Crystal, Symmetry, System, Method, Remark, Result
GeC, -, "sheet, two layers, turned 180°, C over C", rev-vdW-DF2, -, calculated E_gap 1.65 eV
GaInN3Sc, Cm, -, PBEsol, doubtful: it includes the strain energy of another functional's geometry, heat of formation -0.78 eV atom⁻¹
CsLuSeS, P21/m, 2 + 2 superlattice, r2SCAN, -, density 5.869 g cm⁻³; average nearest-neighbor distance 2.936 angstrom; lattice constant a 9.443 angstrom; cell parameter along the b axis 4.083 angstrom; unit-cell parameter c 12.53 angstrom; conventional-cell β 101.2 deg
Co3Ir, P63/mmc, -, r2SCAN, -, DOS within ~0.4 eV of E_F 0.869 states/eV per atom; spin polarisation of the electronic states near the Fermi level -49.27 %; max. atomic spin moment m_s 1.957 μ_B
CsLaHfZrO6, Amm2, 2 + 2 superlattice, MACE-MPA-0+D3(BJ) (machine-learned potential), -, average volume per atom 14.6 Å³/atom
GaInSe2, Pmn21, -, PBEsol, -, average volume per atom 23.5 Å³/atom
MnSi2W, Amm2, -, PBEsol, -, lattice constant a 3.971 angstrom; cell parameter along the b axis 3.012 angstrom; unit-cell parameter c 8.663 angstrom; density 9.454 g cm⁻³; average nearest-neighbor distance 2.391 angstrom; mean interatomic distance between manganese and its 7 nearest neighbouring atoms 2.481 angstrom
CdPb3Se4, C2/m, -, MACE-MPA-0 (machine-learned potential), -, average volume per atom 28.4 Å³/atom